[PBEsol + defect scattering theory] Ni₂Si (Pnma) (remark: not checked against measurements): ρ0 per at.% excess Ni (dilute limit, Ni_Si antisites) = 18.5 μΩ cm, vacancy resistivity per at.% of Si in excess of stoichiometry, dilute limit, for vacant 4c Ni Wyckoff sites with closest neighbor Si at 2.29 Å = 29.5 μΩ cm
[PBEsol + defect scattering theory] Ni5Al3 (Cmmm), with the a axis shorter than b (remark: not checked against measurements): residual resistivity per at.% excess Ni in the dilute limit, with Ni_Al antisites at the 2b Al site = 11.2 μΩ cm, dilute-limit residual resistivity increase per at.% of excess Al, off-stoichiometry accommodated by Al antisites on the Ni 2a sublattice = 22.1 μΩ cm
[RPBE + defect scattering theory] NiSi (Pnma) (remark: not checked against measurements; this defect holds the excess only below a site fraction of about 5e-08 at 400 °C): dilute-limit residual resistivity increase per at.% of excess Ni, off-stoichiometry accommodated by vacancies on the Si sublattice = 25.6 μΩ cm